DFT results

ordered Mg<sub>0.5</sub>Cd<sub>0.5</sub>S<sub>0.25</sub>Se<sub>0.25</sub>Te<sub>0.5</sub> [Pmm2, no. 25], biaxially strained by +0.5% in the (001) plane by r2SCAN -> calculated electronic band gap 1.62 eV
Ni3 Pd1 Sn4 [Pm, no. 6], biaxially strained by +2% in the (100) plane by PET-OMAD-S (machine-learned potential) -> average volume per atom 17.0 Å³/atom